Simulation summary

thermal ALD of Mo on Mo(110) from MoO2Br2, then SiH(CH3)3, doses: 10 Pa for 2 s then 100 Pa for 10 s, with 5 s purges
functional: a mean-field microkinetic model on RPBE//rev-vdW-DF2 (worse than guessing on published processes)
remark: this model missed its lab check; some by-products' volatility is assumed; saturation is unsure, as dense layers rebuild the surface; no growth of Mo; that may be false, as this functional puts deposition too far uphill
net growth per cycle (GPC) of Mo at 100 °C: 0.00 atoms/nm²

gas-phase reaction CH3NCNCH3 → CH3NC + CH3N
functional: RPBE//PBE0-D3(BJ)
remark: not checked against measurements
ΔH_298K of reaction: 325.2 kJ/mol

InGaZnO$_4$ (amorphous, low density, 4.75 g/cm³), O atom (bonded to 1 In, 1 Ga and 1 Zn; 3.86 Å from the defect) at an O vacancy (charge +2; the missing O was bonded to 1 In and 2 Ga; nearest metals Ga at 1.9 Å, Ga at 2.0 Å, In at 2.4 Å, Ga at 3.3 Å and Ga at 3.5 Å)
functional: LAK on r2SCAN geometries
remark: such values missed their lab check; a learned potential made the glass
¹⁷O NMR quadrupolar coupling parameter C_Q: 3.74 MHz

excess La atom dissolved in fluorosilicate glass (SiOF) at 7% F, E$_F$ − E$_{VBM}$ = E$_g$/2
functional: HSE06 on r2SCAN geometries
remark: not checked against measurements; the glass is a bond-switching model
q of the most stable charge state: 1 e

loss of H⁻ from AlHI on gas-phase electron attachment to leave neutral AlI
functional: r2SCAN-D4//ωB97X-D3(BJ)
remark: not checked against measurements
0 K thermochemical threshold energy: 1.12 eV

an isolated pair of neutral He and N atoms, lowest electronic state found, relative to the separate atoms
functional: scalar-relativistic CCSD(T)
remark: not checked against measurements
interatomic potential at 2 Å: 0.267 eV
interatomic potential at 2.2 Å: 0.119 eV
interatomic potential at 2.4 Å: 0.051 eV
interatomic potential at 2.6 Å: 0.020 eV

Si/Ti-terminated (131) surface of C54-structured TiSi$_2$ containing one Al-on-Si point defect at a depth of 2.8 Å, a < b < c setting
functional: rev-vdW-DF2
Al height above the topmost atoms of the clean surface: -2.84 Å
deviation of the aluminum atom from the regular lattice position: 0.04 Å
shortest d(Al–Si): 2.54 Å
shortest d(Al–Ti): 2.61 Å
q$_{Bader}$(Al): 0.89 e
maximum host-atom displacement Δr$_{max}$: 0.09 Å

Si$_2$H$_6$/NiSi$_2$(111) (Si-terminated)
functional: rev-vdW-DF2
remark: this method missed its lab check on binding energies
harmonic-oscillator adsorption free energy at 10 Pa, 200 °C: 0.73 eV
harmonic-oscillator adsorption free energy at 10 Pa, 300 °C: 0.95 eV
harmonic-oscillator adsorption free energy at 10 Pa, 400 °C: 1.16 eV

S + Mn system (two neutral atoms in free space), spin-polarized (unrestricted), lowest state found
functional: scalar-relativistic r2SCAN
number of unpaired electrons (n$_α$ − n$_β$) at r = 0.5 Å: 1
number of unpaired electrons (n$_α$ − n$_β$) at r = 0.6 Å: 1
number of unpaired electrons (n$_α$ − n$_β$) at r = 0.7 Å: 3
number of unpaired electrons (n$_α$ − n$_β$) at r = 0.8 Å: 3
number of unpaired electrons (n$_α$ − n$_β$) at r = 0.9 Å: 1
number of unpaired electrons (n$_α$ − n$_β$) at r = 1 Å: 3

Ru in P63/mmc, solute Cu on the (0001) surface, unreconstructed, with the A step (close-packed, with a square microfacet), on the vicinal (01-19) surface with terraces 10.5 Å wide on average, between A and B steps in turn, one Cu per 8.1 Å of step
functional: RPBE on rescaled PBEsol geometries
remark: not checked against measurements
E$_{terrace}$ − E$_{step}$ (total energies at the most stable site of each kind, positive if the step is preferred): 0.35 eV
step energy change Δβ per unit length (Cu moved from terrace to step): -43 meV/Å
log₁₀ of the step/terrace Boltzmann population ratio per site at 25 °C (lowest-energy site of each, dilute limit): 6.0
log₁₀ of the step/terrace Boltzmann population ratio per site at 200 °C (lowest-energy site of each, dilute limit): 3.8
log₁₀ of the step/terrace Boltzmann population ratio per site at 400 °C (lowest-energy site of each, dilute limit): 2.6

gas-phase reaction Al(CH3CH(CH2)CH3)Cl2 → Al(CH3CHCH2)Cl2 + CH3
functional: a collision-limit estimate on CCSD(T)//PBE0-D3(BJ) with Lindemann falloff
remark: not checked against measurements
log10 of the upper limit to the rate constant in s⁻¹ at 300 °C in 100 Pa of N$_2$: -11.2

GaAl3P4 in P-43m, Mo on Al's site, an ordered alloy
functional: DD-RSH-CAM
highest stable charge state: 1 e
minimum stable charge q$_{min}$: -1 e

amorphous silicon oxycarbide with 9% C and no H (modelled as Si42C10O64), reaction Si-C + HF → Si-F + H-C of one molecule with one Si-C bond, at one 1.98 Å bond picked for a low product, with the attacked Si bonded to 3 O and 1 C, and the leaving C to 4 Si at angles of 108°, 108° and 120° to the bond
functional: transition-state theory on r2SCAN+rVV10
remark: not checked against measurements; the glass is a bond-switching model; may be several orders of magnitude too high; no tunnelling or back reaction
log10 of the rate constant in s⁻¹ from the pre-reaction complex at 25 °C: -20.9
log₁₀ of the pseudo-first-order rate constant per bond in s⁻¹, in equilibrium with gas at 1 bar and 25 °C: -20.9

WOF adsorbed on W(110)
functional: RPBE//rev-vdW-DF2
remark: the same calculation in rev-vdW-DF2 missed its lab check on binding energies
harmonic-oscillator adsorption free energy at 10 Pa, 200 °C: -3.87 eV
harmonic-oscillator adsorption free energy at 10 Pa, 300 °C: -3.58 eV
harmonic-oscillator adsorption free energy at 10 Pa, 400 °C: -3.29 eV

amorphous SiO2 with 4.1 Si-CH3 per nm², etch step (*O)3Si(CH3) + HF(g) + NH3(g) → (*O)3SiF + CH4(g) + NH3(g) (HF replacing CH3, with NH3 as the proton's relay), at the Si that starts bonded to O at 1.62, O at 1.64, O at 1.67 and C at 1.85 Å, whose 1.85 Å bond breaks, 1.45 nm² cell
functional: HSE06-D3(BJ)//r2SCAN+rVV10
remark: may include the release of crowding strain; one patch of a glass that a learned potential made; one site of one small amorphous model
calculated electronic band gap of the thin slab model at the end of the step, including surface states, with any evolved gas removed: 7.05 eV
E$_{HOMO}$ of the reacted slab (E$_{vac}$ = 0, any gas product removed): -8.23 eV
E$_{LUMO}$ − E$_{vac}$ of the slab (after the step, any gaseous product desorbed): -1.18 eV

Pca2_1 ZrO$_2$ (101) slab in vacuum (8 cation layers), polar axis [001], H$_2$O-covered surfaces (3 H$_2$O/37 Å² each)
functional: one-shot HSE06 on r2SCAN+rVV10 orbitals and geometries
remark: not checked against measurements; includes the effect of the field from its faces' net charge; it may have no barrier to the lower form; only metastable
surface excess energy per unit area relative to the parent crystal and gaseous H$_2$O at 0 K, averaged over both sides: 0.128 J/m2
formation energy relative to monoclinic P21/c bulk and gas-phase H$_2$O at 0 K: 99.5 meV per cation